Computed values

[DFT (r2SCAN)] tetragonal intermetallic BaMg2LaNi [P4/mmm]: density of states within about 0.2 eV of the Fermi energy = 0.577 states/eV per atom
[HSE06+D3(BJ)] monoclinic C8H6Te2 [P21/c]: calculated minimum direct band gap = 2.628 eV, directionally averaged hole effective mass (harmonic mean) = 0.999 m_e, G_Hill = 5.85 GPa, VRH Young's modulus = 14.97 GPa, Hill-averaged Poisson ratio = 0.279
[DFT (PBEsol)] tetragonal intermetallic Pt3In [I4/mmm]: Debye temperature from elastic constants = 234.7 K [experiment: Pt3In (Cu3Au type, Pm-3m): Debye temperature = 272 K (calorimetric, extrapolated to 0 K)]
[hybrid DFT (HSE06)] orthorhombic intermetallic MnFe8Pt2Ni [Pmm2]: calculated bandgap = 0.00 eV
[DFT (r2SCAN)] Fe3N2 [R-3c]: bulk modulus B0 = 320 GPa
[DFT (r2SCAN)] tetragonal yttrium nickel aluminum silicide (Y2Ni4AlSi3) [P-4m2], +1.6% biaxial strain in the (001) plane, other dimensions held (remark: doubtful): density of states within about 0.2 eV of the Fermi energy = 0.503 states/eV per atom
[EAM (force field)] ZrAu3 [Pmmn], +1.5% biaxial strain in the (010) plane (remark: doubtful: it relaxed to a cell whose proportions differ from the given one's by over 8%): E_strain = 3.641 meV/atom, direction-averaged in-plane stress σip (positive for tension) = 2.082 GPa
[hybrid DFT (HSE06)] K4Cu2AsSb [Amm2], -1% uniaxial strain along [100]: maximum first-shell bond length around antimony = 2.529 Å
[DFT (PBEsol)] monoclinic gold antimonide (AuSb) [P21/m]: E_form = -0.05 eV per atom
[DFT (PBEsol)] rhombohedral potassium tantalum oxide (KTaO2) [R3m]: total (electronic + ionic) dielectric constant = 10.9
[PBEsol+SOC] orthorhombic intermetallic MoRuCoAl [Pmmm], on the lattice of TaRuCoAl: density of states within about 0.2 eV of the Fermi energy = 0.607 states/eV per atom, max. atomic spin moment ms = 1.234 μ_B, largest magnitude of the atomic orbital moment μL = 0.044 μ_B
[PBEsol+SOC] Cs2WI6 [Fm-3m]: calculated bandgap = 0.00 eV
[DFT (r2SCAN)] triclinic BiSbSn2Te5 [P1], P1 order with 33% unlike pairs: density = 6.394 g/cm³, mean nearest-neighbour distance = 2.979 Å, cell parameter a = 7.705 Å, unit cell dimension b = 7.717 Å, lattice constant c = 11.80 Å
[vdW-DF] tetragonal ordered Pd4Te0.5S0.5 [P-4], +3% shear strain between [110] and [001]: density of states within about 0.2 eV of the Fermi energy = 0.483 states/eV per atom
[DFT (PBEsol)] trigonal intermetallic Pt4Cu3AgBi8 [P-3m1]: density of states within about 0.4 eV of the Fermi energy = 0.405 states/eV per atom
[DFT (PBEsol)] tetragonal intermetallic TiAu2Al [P4/mmm]: volume = 16.2 Å³/atom